First-principles data

| compound | system | theory | remark | CBM depth below vacuum [eV] |
|---|---|---|---|---|
| WAsBr | sheet | r2SCAN | doubtful | 5.13 |
| ZnGeBr6 | nanosheet | PBE0@PBE | - | 5.03 |
| SnSSe | nanosheet | PBEsol | doubtful | 5.20 |
| HfSnS2Se2 | nanosheet, uniaxially strained in-plane by +2%, normal to a shortest lattice vector | MS2 | doubtful | 6.17 |
| BiSb5Se3Te6 | nanosheet, uniaxial Δa/a_0 = -0.75%, with a the shortest lattice vector | PBEsol | - | 4.37 |
| MoSe2 | nanosheet | PBEsol | - | 3.78 |
| MoSeTe | nanosheet | r2SCAN | doubtful | 4.40 |
| Cu2WS2Se2 | nanosheet | LDA | doubtful | 4.42 |